Ba3OTe2 (space group Pnma), start: r²SCAN; GW (G₀W₀@r2SCAN); computed E_gap 3.25 eV
Zr6CuO(1 2 1) surface (space group P-1); r2SCAN+rVV10; surface energy γ 1.86 J m⁻²
BaPd4Bi12(1 0 0) surface (space group Im-3); the study of adsorption in BEEF-vdW (on RPBE's structures); BEEF-vdW ensemble uncertainty in the H adsorption energy 0.10 eV; standard deviation σ_BEEF of the binding energy of adsorbed CO 0.12 eV; BEEF-vdW ensemble uncertainty in the adsorption energy difference between H and CO 0.08 eV
CaScPd2 (space group Fm-3m); r²SCAN; B0 88 GPa
Sn5W8O22 (space group P63/m); r²SCAN; ρ 8.31 g/cc; E_hull (compound itself excluded from the hull) 6 meV per atom; cohesion energy 6.04 eV/atom
Ba3ScSb3(0 0 1) surface (space group P21/c); r²SCAN (remark: on (001), O next to Ba, H to Ba and Sb); H2O dissociation barrier relative to the adsorbed molecule at the r2SCAN level 0.48 eV; r2SCAN final-state (FS) energy of H2O split into neighbouring adsorbates -0.94 eV; ETS(H2O dissociation, r²SCAN) -0.551 eV
CuAlGeSe4 (space group I-4); r²SCAN; net magnetization 0.00 μB per atom
TiP4O12 (space group Pbcn); r²SCAN; elongation of the equilibrium crystal habit 1.285; particle flatness (Wulff model) 1.22; Wulff area fraction of the main facet family 28 %; Wulff-averaged surface energy 0.70 J m⁻²; 5 nm particle formation energy -2.357 eV/atom; equilibrium crystal shape (ECS) sphericity Ψ 0.90
Th7Te12 (space group P-6); r2SCAN+rVV10; B0 75 GPa
orthorhombic Ba2SiO4(0 0 1) surface (space group Pnma); r2SCAN+rVV10; surface energy γ 0.82 J m⁻²
Pt4B3(1 0 -1) surface (space group C2/c); r²SCAN; work function 5.13 eV
Tl2CN2 (space group P-1); r2SCAN+rVV10; volume 19.6 Å^3/atom